Computed values

Q: What does PBEsol give for the point defect Al_{Zn} (site 5 of 5) in Mg2Zn5S6Se (R3m, No. 160) (sublattice concentration 1/15)?
A: The substitution energy is 1.05 eV.

Q: What does PET-OMat-S (machine-learned potential) give for As substituting for S (4-fold site) in Bi2OS2 (Cmme) (1 in 12) (remark: doubtful: it includes the strain energy of another functional's geometry)?
A: The substitution energy is 1.36 eV.

Q: What does PBEsol give for AgBiSTe(1 0 0) (P4/nmm, No. 129) (d_slab = 7.0 Å)?
A: The density of states within about 0.2 eV of the Fermi level is 0.137 states/eV per atom.

Q: What does r2SCAN give for the point defect Cl_{O} (4-fold site) in KCrS2O8 (P-3, No. 147) (sublattice concentration 1/24)?
A: The net spin moment of the cell is 10 μB and the largest spin moment on one atom is 2.594 μB.